| formula | symmetry | method | refractive index in r2SCAN | birefringence in r2SCAN |
|---|---|---|---|---|
| Cd2SnGeP4 | No. 82 | r²SCAN, on the structure from r²SCANh, of the electrons alone, at long wavelengths | 3.263 | 0.028 |